[vdW-DF] LaLuTa2S8 [Cm], on the lattice of LaScTa2S8: theoretical E_gap = 0.74 eV
[PBE0@PBE] MgCdTe2 [P-4m2], +2.4% axial strain along [001] at fixed cross-section: theoretical E_gap = 2.83 eV
[PBE+D3(BJ)] In3GaTeSe3 [Pm], biaxially strained by -0.75% in the (001) plane (remark: doubtful: the gap is so narrow that the bands may be inverted): me* = 0.06 m₀
[PBEsol] zinc tin nitride [Pm] (remark: doubtful: it includes the strain energy of another functional's geometry): energy relative to the Pna21 ordering = 53.44 meV/atom
[GFN1-xTB (tight binding)] Ge5Si [Imm2], -3% [100] uniaxial strain: mean atomic volume = 23.6 Å³/atom
[PBEsol] LaBiAl2O6 [I-42m]: mean atomic volume = 10.7 Å³/atom
[r2SCAN+D4] Sb2AlP2As [P3m1]: theoretical E_gap = 0.00 eV
[PBEsol] ReNiSb [F-43m]: length of lattice vector a = 5.823 angstrom, theoretical density = 12.34 g/cm³, average nearest-neighbor distance = 2.521 angstrom